[DFT-PBEsol] Ru₂SrAs₂ (I4/mmm, no. 139), -3% uniaxial strain along [100]: lowest optical phonon at the zone centre (negative if imaginary) = 100.5 cm⁻¹
[DFT-PBE] Cd₂Au₃ (C2/m, no. 12): density of states within about 0.2 eV of the Fermi level = 0.259 states/eV per atom
[DFT (LDA)] Mg5CuO6 (Cm): largest spin moment on one atom = 0.551 μB
[DFT-PBE] BeLi₂SiO₄ (Pc, no. 7): calculated band gap = 6.18 eV